{"formula": "Hf₂Te", "sg": "C2/m", "case": "+3% biaxial strain in the (001) plane, other dimensions held", "xc": "HSEsol", "calculated E_gap [eV]": 0.00}
{"formula": "LuCuP₂", "sg": "P4/nmm", "xc": "HSE06", "calculated E_gap [eV]": 0.00}
{"formula": "PoSe₃", "sg": "Im3̄m", "case": "+2.25% biaxial strain in the (001) plane", "xc": "r2SCAN+SOC", "calculated E_gap [eV]": 0.00}
{"formula": "Pb₂Zn₃S₅", "sg": "R3m", "case": "at 3 GPa", "xc": "HSE06", "calculated E_gap [eV]": 1.24}
{"formula": "NaCl", "sg": "R3m", "case": "-3% biaxial strain in the (11-20) plane", "xc": "HSE06", "calculated E_gap [eV]": 6.17, "experiment": "unstrained NaCl (Fm-3m): band gap = 9.0 eV"}
{"formula": "Ta₄HfSSe₉", "sg": "R3m", "xc": "r2SCAN+rVV10", "calculated E_gap [eV]": 0.00}
{"formula": "Pb₄MnSe₂Te₃", "sg": "I4mm", "xc": "HISS", "remark": "not the ground state", "calculated E_gap [eV]": 0.95}
{"formula": "LaTlS₂", "sg": "P2/m", "case": "P2/m order with 67% unlike pairs", "xc": "HSE06", "calculated E_gap [eV]": 0.00}